{"compound": "(101) face of alpha-cristobalite SiO2 carrying 4.9 hydroxyls per square nanometre as single silanols", "system": "C atom (in a molecule with no bond to the surface; bonded to 2 H and 2 C) of intact adsorbed EtCOOH, surface coverage 0.61 nm⁻²", "method": "r2SCAN on r2SCAN+rVV10 geometries", "Bader charge of C (ground state) [e]": 0.01, "Bader charge of C (with the core hole, counting its charge) [e]": -1.10, "adsorbate's gain of Bader electrons with the core hole (which overstates the charge transfer)": 0.07}
{"compound": "(2×2)-O_hcp/Ru(0001) at θ_O = 0.25", "system": "C atom (bonded to 2 H and 2 C; one of 2 alike) of intact adsorbed (benzene)(1,3-cyclohexadiene)ruthenium, surface coverage 0.99 nm⁻²", "method": "r2SCAN on r2SCAN+rVV10 geometries", "remark": "the hole is probably overscreened in this small cell", "Bader charge of C (with the core hole, counting its charge) [e]": -1.06, "adsorbate's gain of Bader electrons with the core hole (which overstates the charge transfer)": 0.38}